Calculated properties

r2SCAN+U gives O3-NaVO2 a calculated smallest direct gap of 1.49 eV.
DFT-HSE06 predicts that SrC2O2N2 (#161) has a calculated smallest direct gap of 5.40 eV and a calculated energy gap including spin-orbit interaction of 5.38 eV.
DFT-HSE06 gives KAg2SbS4 (I-42m) a calculated smallest direct gap of 2.27 eV.
DFT-HSE06 predicts that Cd2Sn3O8 (#12) has a calculated smallest direct gap of 2.91 eV.